Simulation summary

At the HSE06 level, Ni_{Zr} in monoclinic zirconia (space group P2_1/c) (charge -1, spin 1/2, about C1 symmetry, nucleus: O with 3 Zr at 2.10 to 2.21 Å and 1 Ni at 2.17 Å, 2.17 Å from the atom with the most spin) shows an isotropic ¹⁷O hyperfine constant A_iso of -45.6 MHz, an axial component of the ¹⁷O hyperfine tensor, (A∥ − A_iso)/2 of -10.0 MHz, a ¹⁷O nuclear quadrupole coupling e²Qq/h of -1.61 MHz, an EFG asymmetry (V_xx − V_yy)/V_zz of 0.24, a N↑ − N↓ in the atom's Voronoi cell of 0.057 electrons and an integrated s spin density inside the atomic PAW sphere of 0.005 electrons.

According to HSE06, Pd on Al's site in α-Al2O3 (space group R-3c) (charge -1, spin 1, about C3 symmetry, nucleus: O with 4 Al at 1.82 to 2.01 Å, 4.22 Å from the atom with the most spin, mean of 3 alike) has an isotropic ¹⁷O hyperfine constant A_iso of -2.03 MHz, an axial component of the ¹⁷O hyperfine tensor, (A∥ − A_iso)/2 of -0.47 MHz, a N↑ − N↓ in the atom's Voronoi cell of 0.005 electrons and a p-orbital spin population in the atom's PAW sphere of 0.003 electrons.

At the r2SCAN on HSE06 geometries level, Rh_{Hf} in monoclinic hafnium oxide (space group P2_1/c) (charge -2, spin 1/2, about C1 symmetry, nucleus: O with 2 Hf at 1.99 to 2.09 Å and 1 Rh at 2.02 Å, 2.02 Å from the atom with the most spin) (remark: in a test radical the isotropic part was over 25% off the all-electron value) shows an isotropic ¹⁷O hyperfine constant A_iso of -2.95 MHz and an axial component of the ¹⁷O hyperfine tensor, (A∥ − A_iso)/2 of -0.31 MHz.

According to HSE06, Cd on Ga's site in beta-Ga2O3 (space group C2/m) (charge 0, spin 1/2, on the Ga site with 6 O at a mean 2.00 Å, about C1 symmetry, nucleus: O with 3 Ga at 1.86 to 2.07 Å and 1 Cd at 2.21 Å, 4.35 Å from the atom with the most spin) has an isotropic ¹⁷O hyperfine constant A_iso of -24.3 MHz, an axial component of the ¹⁷O hyperfine tensor, (A∥ − A_iso)/2 of -18.9 MHz, a ¹⁷O nuclear quadrupole coupling e²Qq/h of -2.27 MHz, an EFG asymmetry (V_xx − V_yy)/V_zz of 0.23, a N↑ − N↓ in the atom's Voronoi cell of 0.111 electrons and an integrated s spin density inside the atomic PAW sphere of 0.004 electrons.